When Al2BP2As(100) surface (I-4m2) (9.1 Å film) is calculated with HSEsol, the CBM depth below vacuum is 4.87 eV.
We ran vdW-DF2 on CdPb3Ta4O14 (R-3m) (remark: doubtful: it includes the strain energy of another functional's geometry) and found that its E_mix (ref. Pb2Ta2O7 and Cd2Ta2O7, both Fd-3m) is -26.96 meV/atom.
We ran B3PW91 on SrCaSSe (R3m) and found that its calculated width of the largest electronic gap close to EF is 3.521 eV and its calculated highest occupied to lowest unoccupied eigenvalue gap is 3.521 eV.
We ran HSE06 on a neutral Hf vacancy (site 3 of 6) in Hf6ZrCN6 (R3m) (42-atom cell) and found that its N(E) within ~0.4 eV of EF is 0.199 states/eV per atom.
When a neutral P-on-As antisite in GaAl3P2As2 (Cmm2) (32-atom cell, from the pure elements) is calculated with OFR2 (remark: doubtful: it includes the strain energy of another functional's geometry), the ΔEf is -0.20 eV.
When a neutral Pt-on-Ag antisite (site 2 of 7) in PtPdAg14 (Amm2) (32-atom cell) is calculated with r2SCAN, the N(E) within ~0.4 eV of EF is 0.292 states/eV per atom.
When a Sn_Bi center in SrBi2S4 (R-3m) (1 in 8) is calculated with r2SCAN+rVV10, the total spin magnetic moment of the cell is 1 μB and the max. atomic spin moment ms is 0.254 μB.
We ran PBEsol on a Br_O center in spinel Mg2VO4 (1 in 16) and found that its a is 8.493 Å, its mean shortest interatomic distance from the doping site is 2.481 Å and its volume change per atom is 6.071 %.
We ran PBEsol on a neutral V_Bi center (site 2 of 2) in Ba8Bi5Se (I-4) (28-atom cell, from the pure elements) and found that its ΔEf is 1.43 eV.
When a sheet of Bi2O2BrI (P4mm) (2 layers) is calculated with r2SCAN+D3(BJ), the directionally averaged hole effective mass (harmonic mean) is 0.476 mₑ.
When KScSeS (C2/m) is calculated with HSE06, the calculated band gap is 2.49 eV.
We ran PBEsol on a Si_Sb center (site 1 of 2) in MnCoSb (Fm-3m) (1 in 8) and found that its N(E) within ~0.4 eV of EF is 0.435 states/eV per atom, its spin polarization P close to the Fermi level is 26.02 %, its total spin magnetic moment of the cell is 29.04 μB and its max. atomic spin moment ms is 3.427 μB.